Simulation summary

DFT (PBEsol) gives the layered Ruddlesden-Popper perovskite Sr3Hf2O7 ((001) film at +2% biaxial strain, space group Cmc21, the ideal Ruddlesden-Popper cell's axes a ≤ b) (remark: the same calculation in r2SCAN+rVV10 missed its lab check; the cell is polar, so this may be a frozen ferroelectric's response; r2SCAN+rVV10 missed a lab check of how strain shifts anatase's soft mode) a frequency of the soft mode polarized along a of 90 cm⁻¹, a soft-mode frequency ωs in the b direction of 90 cm⁻¹, a frequency of the c-polarised soft phonon of 139 cm⁻¹, a soft-mode fraction of the ionic dielectric constant along a of 0.15, a soft-mode fraction of the ionic dielectric constant along b of 0.15 and a relative contribution of the soft mode to the lattice dielectric constant along c of 0.23.